Simulation summary

Compound  Case  Method  Remark  Result
Ge–O bond cleavage in Ge(OH)3-OGe(OH)3 (a cluster model of GeO2) by Cl⁻ in aqueous solution  associative pathway, 3 additional explicit waters, etchant concentration 1 mol/L  ωB97M-V/SMD//B3LYP-D4  this method missed its lab check  Eel(reactant complex) − Eel(separated reactants) -70.2 kJ/mol; TS1 electronic energy relative to the free reactants (Ge-Cl bond forms) -46.5 kJ/mol; E_elec rel. to isolated reactants (INT, adduct) -59.1 kJ/mol; ΔE_elec of the Ge–O bond-breaking transition state TS2 vs. separated reactants 6.3 kJ/mol; electronic energy of the exit-channel complex relative to the separated-reactant asymptote -48.5 kJ/mol
breaking of the Si-O bond in a cluster model of SiO2, Si(OH)3-OSi(OH)3, by H3PO4 with H3O⁺ participation in the aqueous phase  associative mechanism, 3 additional explicit waters, preformed etchant complex at 1 mol/L  ωB97M-V/SMD//B3LYP-D4  this method missed its lab check  Eel(reactant complex) − Eel(separated reactants) -58.5 kJ/mol; electronic energy of TS1 (Si–O bond formation and H transfer) relative to the separated reactants -17.7 kJ/mol; E_elec rel. to isolated reactants (INT, adduct) -50.7 kJ/mol; electronic energy of TS2 (Si–O bond cleavage and 2 H transfers) relative to separated reactants -2.1 kJ/mol; electronic energy of the exit-channel complex relative to the separated-reactant asymptote -44.8 kJ/mol
the aqueous cleavage of the Si-C bond of Si(OH)3-CH2SiH3 (a cluster model of SiC or SiCO) by HF  1 further explicit water, etchant at 1 mol/L, dissociative path  ωB97M-V/SMD//B3LYP-D4  this method missed its lab check  Eel(reactant complex) − Eel(separated reactants) -26.2 kJ/mol; electronic energy of the first transition state relative to the separated reactants (Si-C breaks and 2 H transfers) 116.1 kJ/mol; electronic energy of the intermediate relative to the separated reactants (with the bond broken and nothing in its place) 84.2 kJ/mol; electronic energy of the second transition state relative to the separated reactants (Si-F forms and 2 H transfers) 107.1 kJ/mol; electronic energy of the exit-channel complex relative to the separated-reactant asymptote -124.8 kJ/mol
aqueous cleavage of the Ga-O bond of Ga(OH)2(H2O)-OSi(OH)3 (a cluster model of a silicate of Ga) by water  model with 3 extra explicit waters, bond hydrolysis in pure water  ωB97M-V/SMD//B3LYP-D4  this method missed its lab check; includes the metal's uptake of water; the metal may hold too few waters; forms with a further bridge, which can be much lower, were left out  Eel(reactant complex) − Eel(separated reactants) -80.0 kJ/mol; electronic energy of the exit-channel complex relative to the separated-reactant asymptote -57.8 kJ/mol